DFT results

Calculations on the etch step (*O)SiF3 + Cl(g) → *O• + SiClF3(g) (Cl• breaking the last Si-O back bond, from the Si side; once the site has reacted with 2 HF) on α-cristobalite SiO2(101) with 4.9 F per nm² (1.63 nm² cell) with transition-state theory on rev-vdW-DF2//r2SCAN+rVV10 (remark: r2SCAN+rVV10 missed its lab check on barriers; semilocal DFT tends to lower or remove radicals' barriers; the products lie above the transition state) yield a log10(k/s⁻¹) from the adsorbed state at 25 °C of -7.8, a log10(k/s⁻¹) from the adsorbed state at 250 °C of 1.1 and a log10(k/s⁻¹) from the adsorbed state at 600 °C of 5.8.

With HISS, we obtain for an O vacancy with added H near the interface of amorphous HfO2 on amorphous SiO2 (2.0 Å into the amorphous HfO2 from interface 1) (remark: one site in one model; a metastable level in HSE06; the passivant doesn't stay bonded at the defect; a nearby site is lower; a lower state of another sort isn't counted; the same calculation in HSE06 missed its lab check) a +2/+1 trap level above the valence band edge of amorphous HfO2 of 1.52 eV.